DFT results

[DFT (r2SCAN)] ThGeSe [I4/mmm, tetragonal]: ω_p = 3.40 eV, rms Fermi velocity ⟨v_F²⟩^(1/2) = 8.02 ×10⁵ m/s, figure of merit ρ_0λ = 37.2 ×10⁻¹⁶ Ω m², smallest intraband plasma frequency = 0.99 eV, plasma frequency along the direction where it is highest = 4.11 eV, ρλ product along the best axis = 26.0 ×10⁻¹⁶ Ω m²
[DFT (r2SCAN)] Sc3CoRh2 [P4/mmm, tetragonal]: mean Bader effective charge Q_B of Sc = 1.52 e, mean Bader effective charge Q_B of Co = -1.38 e, mean Bader effective charge Q_B of Rh = -1.59 e